Computed values

| Crystal | Space group | Method | Remark | Result |
|---|---|---|---|---|
| Th$_{3}$LaC$_{4}$ | Cm, monoclinic | r²SCAN+rVV10 | with spin-orbit coupling | energy above the lowest-energy combination of other phases 75 meV atom⁻¹ |
| W$_{7}$PoO$_{24}$ | P$\bar{1}$, triclinic | r²SCAN+U | - | energy above the lowest-energy combination of other phases 55 meV atom⁻¹ |
| CdCoS2 | Pna2_1 | r²SCAN+rVV10 | - | energy above the lowest-energy combination of other phases 26 meV atom⁻¹ |
| Al$_{9}$Nb$_{2}$Zr$_{4}$Mg$_{2}$Sc$_{2}$ | P$\bar{6}$m2, hexagonal | DFT-r2SCAN | - | energy above the lowest-energy combination of other phases 33 meV atom⁻¹; D(E$_{F}$) 0.42 per eV per atom |